Computed values

Calculations on the (001) surface plane of La-Pd-Sn compound LaPd4Sn2 (space group P4_2/mnm) (t_film = 10.6 Å) with HISS yield a theoretical bandgap energy of 0.00 eV.

With PBEsol+D3(BJ), we obtain for the (10-10) surface plane of AsGa6P5 (space group P31m) (t_film = 17.4 Å) (remark: doubtful: it includes the strain energy of another functional's geometry) a specific surface energy of 1.05 J m-2.

Calculations on BiSbTe (space group Pnma) with optPBE-vdW yield a theoretical energy gap between occupied and unoccupied states of 0.065 eV.

With r2SCAN+D3(BJ), we obtain for Sb_Hf^{0} in hafnium diantimonide (space group P4/nmm) (calculated in a cell of 24 atoms) a density of states within about 0.4 eV of the Fermi energy of 0.351 states/eV per atom.

With r²SCAN, we obtain for the Fe-Rh-Pt compound Fe4RhPt (space group P2/m) a mean atomic volume of 13.0 Å³ per atom.

Calculations on the (110) surface of SrSn2Te3 (space group Pmc21) (12.1 Å film) with r2SCAN+rVV10 (remark: doubtful: it includes the strain energy of another functional's geometry) yield a specific surface energy of 0.45 J m-2.

Calculations on HfS4Se8Ti2Zr3 (space group P1) with MACE-MPA-0 (machine-learned potential) (remark: doubtful: it includes the strain energy of another functional's geometry) yield a formation energy per atom of -1.32 eV per atom.

Calculations on Cu2ZnIn2SeS4 (space group Cm) with AM05 (remark: doubtful: it includes the strain energy of another functional's geometry) yield a formation energy per atom of -0.51 eV per atom.

Calculations on V_Si^{0} (site 2 of 2) in C2Ge2Si3Sn (space group C2) (calculated in a cell of 32 atoms) with HSE06 yield a theoretical largest eigenvalue gap in the neighborhood of the Fermi level of 0.254 eV and a theoretical energy gap between occupied and unoccupied states of 0.000 eV.

Calculations on cobalt(II) telluride (space group P4/nmm) with rVV10 yield a density of states within about 0.2 eV of the Fermi energy of 1.026 states/eV per atom and a mean Fermi speed of 2.852 10⁵ m/s.

With r²SCAN, we obtain for the (100) surface plane of potassium mercury tin selenide (K2HgSnSe4) (space group I-42m) (t_film = 12.0 Å) a specific surface energy of 0.22 J m-2.

With BEEF-vdW, we obtain for N_i^{0} in Ti-In compound Ti3In (space group Fm-3m) (calculated in a cell of 32 atoms) a density of states within about 0.4 eV of the Fermi energy of 1.278 states/eV per atom, a degree of spin polarisation around EF of -10.78 % and a largest local magnetic moment (spin contribution) of 1.093 Bohr magnetons.

With r²SCAN, we obtain for the Rh-In compound Rh8In (space group I4/mmm) a formation energy per atom of -0.04 eV per atom.

Calculations on the Hf-Pt-Au-Al compound Hf4PtAu7Al4 (space group Imm2) (two solute atoms near each other) with PBEsol yield a density of states within about 0.4 eV of the Fermi energy of 0.292 states/eV per atom.

Calculations on V_In^{0} (site 1 of 2) in indium aluminum arsenide (In5AlAs6) (space group P31m) (calculated in a cell of 36 atoms) with PBEsol (remark: doubtful: the moment doesn't fit the electron count, so bands are partly filled on this k-mesh) yield a total spin magnetic moment of the cell of 0.501 Bohr magnetons and a largest local magnetic moment (spin contribution) of 0.052 Bohr magnetons.

With PBEsol, we obtain for SrCo3Rh2P2 (space group Cm) a mean atomic volume of 14.0 Å³ per atom.

Calculations on V_Ga^{0} (6-fold site) in magnesium zinc gallium oxide (MgZnGa4O8) (space group C2/m) (calculated in a cell of 28 atoms) with HSE06 yield a theoretical largest eigenvalue gap in the neighborhood of the Fermi level of 2.030 eV, a theoretical energy gap between occupied and unoccupied states of 0.000 eV, a total spin magnetic moment of the cell of 3 Bohr magnetons and a largest local magnetic moment (spin contribution) of 0.678 Bohr magnetons. Experimentally, undoped Zn0.5Mg0.5Ga2O4 (alloy, spinel, Fd-3m) has an optical gap of 4.75 eV (single crystal, 298 K, direct, from α² extrapolation, optical absorption).

Calculations on the (0001) surface plane of titanium bismuth nitride (Ti6Bi2N) (space group P-3m1) (t_film = 9.6 Å) with HSE06 yield a workfunction of 3.97 eV.

With r²SCAN, we obtain for a neutral Zr vacancy (next to 4 N and 2 O) in Zr5N5O2 (space group C2/m) (36-atom cell) an average outward relaxation of the first-neighbor shell around the defect of 0.131 angstrom and a maximum host-atom displacement of 0.303 angstrom.

With r²SCAN, we obtain for perovskite strontium ferrate(IV) a mean atomic volume of 11.2 Å³ per atom.

With r2SCAN+rVV10, we obtain for Ni substituting for Fe in ScCoFeGe2 (space group I-4m2) (1 in 5) a substitutional energy of -1.05 eV.

With r²SCAN, we obtain for v_F^{0} in FO4VZr (space group C2/m) (28-atom supercell, referenced to the pure elements) an E_form of 4.23 eV.

Calculations on a freestanding sheet of PSe4Y (space group P-1) (2-layer) with r2SCAN+D3(BJ) yield a conduction-band effective mass of 0.79 m_e.

Calculations on Zn_Al in nickel aluminum germanide (Ni5Al2Ge) (space group C2/m) (1 of 8 replaced) with HSE06 yield a density of states within about 0.4 eV of the Fermi energy of 0.318 states/eV per atom.